According to HSE06, an Al vacancy near the SiO$_{2}$/polar-Al$_{0.25}$Ga$_{0.75}$N interfaces (Al$_{0.25}$Ga$_{0.75}$N side of interface 2, the N-face (000$\bar{1}$) of Al$_{0.25}$Ga$_{0.75}$N facing SiO$_{2}$, 1.4 Å in, 4 N neighbours) (remark: one site in one model; this method missed its lab check) has a trap energy E$_{T}$ − E$_{v}$ in Al$_{0.25}$Ga$_{0.75}$N band-edge reference, vertical transition -2 → -3 of 3.95 eV, a reorganisation energy released in charge state -3 after vertical charge transition from -2 of 0.96 eV, a trap energy E$_{T}$ − E$_{v}$ in Al$_{0.25}$Ga$_{0.75}$N band-edge reference, vertical transition -3 → -2 of 2.17 eV, a reorganisation energy released in charge state -2 after vertical charge transition from -3 of 0.82 eV and a configuration coordinate displacement ΔQ for the -2/-3 transition of 3.8 amu^½ Å.